Simulation summary

the dissociation of adsorbed NH3 into NH2* and H* on Rh(211) bearing 1.7 hexafluoroacetylacetonate per nm² (1.78 nm² cell, hfac: hexafluoroacetylacetonate) was studied in harmonic transition-state theory on optB88-vdW//rev-vdW-DF2 (remark: the same calculation in rev-vdW-DF2 missed its lab check on clean surfaces' barriers; the layer has a lower arrangement that the search missed; the search may have missed a lower arrangement of the layer; any barrier to entering the layer is left out), where its log₁₀ of the reaction probability per gas-surface collision at 300 °C, without blocking by the layer equals 0.0.